Calculated properties

Formula	Case	Method	Remark	O 1s core-level binding energy (CLBE, from the surface's pre-adsorption vacuum level, aligned to one measured peak) [eV]	XPS chemical shift of O 1s from the substrate component [eV]
clean m-HfO2(-111)	surface O atom (bonded to 2 Hf, and to Ge of the adsorbate; 0.1 Å above the adsorbate-free surface's top heavy atom) beside reacted GeCl4 (split into Cl3Ge (on Hf and O) and Cl (on Hf)), at a coverage of 0.76/nm²	PBEsol ΔSCF on r²SCAN+rVV10 geometries	its lab check passed, but had no case like this; other products may be lower	536.87	1.22
OH-terminated α-cristobalite SiO2(101) bearing 4.9 single Si–OH groups per square nanometer	surface O atom (bonded to Si, and to Al of the adsorbate; 0.3 Å below the adsorbate-free surface's top heavy atom) beside the adsorbed product of the step O-AlEt2* + O3 → O-AlEt(CH2CH2-OOOH)* (earlier: AlEt3 monomer binds at O-H and loses Et as C2H6), at a coverage of 0.61/nm²	HSE06 ΔSCF on r²SCAN+rVV10 geometries	its lab check passed, but had no case like this; the product may have lower forms	536.68	-1.28